First-principles data

(11-20)-oriented CaNiSi2 surface (#194), 3.8 Å film
functional: r²SCAN+rVV10
density of states within about 0.2 eV of the Fermi level: 0.733 states/eV per atom

(110)-oriented La2O surface (#123), 10.2 Å film
functional: r²SCAN+SOC
density of states within about 0.2 eV of the Fermi level: 0.965 states/eV per atom

RuS (#129), two-dimensional structure, 4 layers
functional: rVV10
density of states within about 0.2 eV of the Fermi level: 0.333 states/eV per atom

Ir4RuY5 (#123)
functional: DFT-HSE06
remark: doubtful
density of states within about 0.2 eV of the Fermi level: 0.358 states/eV per atom

(0001)-oriented Co3Ti4 surface (#176), 10.5 Å film
functional: DFT-PBEsol
density of states within about 0.2 eV of the Fermi level: 0.988 states/eV per atom

(100)-oriented Cu2SiTe3 surface (#44), 8.4 Å film
functional: vdW-DF3-opt1
density of states within about 0.2 eV of the Fermi level: 0.195 states/eV per atom

(100)-oriented Hf3MnZr2 surface (#65), 4.9 Å film
functional: TM
density of states within about 0.2 eV of the Fermi level: 1.298 states/eV per atom

BaNiZnAs2 (I-4m2)
functional: DFT-HSE06
density of states within about 0.2 eV of the Fermi level: 0.452 states/eV per atom

SrCaPtAu (F-43m), (110) surface, 5.1 Å film
functional: DFT-r2SCAN
remark: doubtful
density of states within about 0.2 eV of the Fermi level: 0.428 states/eV per atom

(100)-oriented AlIn2Zr surface (#139), 10.3 Å film
functional: DFT-r2SCAN
remark: doubtful
density of states within about 0.2 eV of the Fermi level: 0.553 states/eV per atom

Al5Si (#189)
functional: DFT (LDA)
density of states within about 0.2 eV of the Fermi level: 0.457 states/eV per atom

Ba3Ge2Zn4 (#12)
functional: r²SCAN+SOC
density of states within about 0.2 eV of the Fermi level: 0.546 states/eV per atom

(10-11)-oriented Ga8MgNi6 surface (#148), 11.2 Å film
functional: DFT-HSE06
density of states within about 0.2 eV of the Fermi level: 0.257 states/eV per atom

(110)-oriented Ag2AlY surface (#225), 7.1 Å film
functional: DFT-r2SCAN
density of states within about 0.2 eV of the Fermi level: 0.536 states/eV per atom

(110)-oriented AlZr4 surface (#87), 14.9 Å film
functional: DFT-PBEsol
density of states within about 0.2 eV of the Fermi level: 1.345 states/eV per atom

Hf3Ru2Pd (P4/mmm)
functional: HISS
density of states within about 0.2 eV of the Fermi level: 0.470 states/eV per atom

TiPd2Sn, (100) film, about 8 Å thick ({110} on the underlying tetragonal axes), with Pt for the outermost Pd
functional: DFT-PBEsol
density of states within about 0.2 eV of the Fermi level: 0.968 states/eV per atom

NbNi2Sn, (110) thin film, about 11 Å thick, with Pb for the outermost Sn
functional: DFT-HSE06
density of states within about 0.2 eV of the Fermi level: 0.347 states/eV per atom

(001)-oriented IrMo3Pt2 surface (#10), 13.3 Å film
functional: DFT-r2SCAN
density of states within about 0.2 eV of the Fermi level: 0.682 states/eV per atom

Ni2Sc2Zn, (010) thin film, about 8 Å thick (on the ordered crystal's own axes)
functional: optPBE-vdW
density of states within about 0.2 eV of the Fermi level: 0.961 states/eV per atom

Ni8P (I4/mmm), (110) surface, 10.3 Å film
functional: HSE12s
remark: doubtful: the cells may be in different spin or electronic states, so their differences needn't come from the stated change
density of states within about 0.2 eV of the Fermi level: 0.226 states/eV per atom
spin polarisation near the Fermi level: 19.05 %
largest spin moment on one atom: 1.147 μB

PdSb2Zr, (100) thin film, about 8 Å thick (on the ordered crystal's own axes), with Sn for the outermost Sb
functional: DFT-PBEsol
density of states within about 0.2 eV of the Fermi level: 0.698 states/eV per atom

Au4In2Sb (R-3m), (10-11) surface, 12.5 Å film
functional: DFT-r2SCAN
density of states within about 0.2 eV of the Fermi level: 0.378 states/eV per atom

(001)-oriented Rh2Zn surface (#139), 10.9 Å film
functional: v2-sregTM
density of states within about 0.2 eV of the Fermi level: 1.721 states/eV per atom